DFT results

According to r2SCAN, for the best-conducting or the mean polarisation, TaSeS (space group P2<sub>1</sub>/m, #11) has an energy of the lowest plasmon for the best-conducting or the mean polarisation of 21.01 eV.